Calculated properties

At the r²SCAN level, GeSi4C2 [Cm] shows a lattice parameter a of 5.870 Å, a length of lattice vector b of 3.389 Å and a cell length c of 20.38 Å.
According to r²SCAN, a thin (001)-oriented layer of In2Ag3Au4 (approximately 8 Å thick, indexed in the ordered unit cell, with Cu on the outermost Ag sites) (remark: doubtful) has a work function Φ of 4.2 eV.
According to PBEsol+DMFT, Rh2MnMg [P4/mmm] has a maximum dynamically screened moment of a d shell in the paramagnetic state of 3.693 μB and a highest instantaneous on-site magnetic moment of the d electrons of 3.844 μB.
At the HSE06+D3 level, a nanosheet of ordered Hf0.5Ti0.5S2 [C2/m] (3L) shows a theoretical Eg (direct) of 1.188 eV.
According to r2SCAN+D4, a neutral barium monovacancy (V_{Ba}) (6-fold site) in BiBa4I5 [Immm] (periodic cell with 30 atoms) has a cell spin magnetic moment of 2 μB and a maximum local spin moment of 0.589 μB.
According to GAM, the ZnCd2MgS4 (11-20) surface [R3m] (d_slab = 6.0 Å) has a theoretical Eg (direct) of 2.386 eV.
According to r²SCAN, Co4Fe3Ge2 [P-3m1] has a D(E) averaged from about 0.4 eV below to about 0.4 eV above EF of 0.384 states/eV per atom, a spin polarisation in the vicinity of the Fermi level of -19.32 % and a maximum local spin moment of 3.092 μB.
According to r²SCAN, a copper substitutional on gold (Cu_{Au}) in InAgAu2Y3Mg2 [Cm] (1 out of 6) has a lattice parameter a of 7.665 Å, a length of lattice vector b of 13.14 Å, a cell length c of 4.058 Å, an average bond length at the dopant site (9 nearest neighbors) of 2.993 Å and a per-atom volume change ΔV/V0 of -0.594 %.
At the GGA-PBEsol level, Mo5W4Zr [P4/mmm] shows a lowest ω_opt(Γ) (< 0 if imaginary) of 53.31 1/cm.
According to r²SCAN, a silicon substitutional on aluminum (Si_{Al}) in AlSc4N3 [P6_3/mmc] (16.7% Si-doped) has a lattice parameter a of 3.195 Å, a cell length c of 24.70 Å, an average bond length at the dopant site (12 nearest neighbors) of 3.082 Å and a per-atom volume change ΔV/V0 of -0.670 %.
At the r²SCAN level, the (100) surface of Ag2Sn [I4/mmm] (5.5 Å film) shows a surface energy per unit area of 0.7 J m-2.
At the DFT-LDA level, the B5N4P (100) surface [I-4] (d_slab = 6.0 Å) shows a theoretical energy band gap of 1.1 eV.